transition-state theory on rev-vdW-DF2//r2SCAN+rVV10 predicts that the etch step (*Si)2(*SiH)Si• + IF5(g) → (*Si)2(*SiH)SiF + IF4(g) (the dangling bond taking F from IF5) on Si(100)-(2×1), with one H on each dimer atom (1.18 nm² cell) (remark: r2SCAN+rVV10 missed its lab check on barriers; semilocal DFT tends to lower or remove radicals' barriers) has a log10 of the rate of passage through the TS in s⁻¹ per free site from the gas-phase reactant at 1 Torr and 600 °C of 4.4.